Computed values

r2SCAN+rVV10 shifted to the HSE06 gap run on Cs2WSe4 (Pnma) finished: long-wavelength refractive index = 2.32, optical permittivity ε_opt = 5.40, refractive index at 589 nm = 2.67, zero-frequency electronic birefringence Δn(0) = 0.028, refractive-index anisotropy at 589 nm = 0.082, direct absorption onset at α = 1 μm⁻¹ = 2.39 eV